manganese iron nickel oxide (MnFeNiO₄) in Imma, no. 74 was studied in MACE-MPA-0 (machine-learned potential), where its volume equals 11 Å^3/atom.
Within DFT (PBEsol), B20 CoSi in P213 is found to have a volume of 11 Å^3/atom.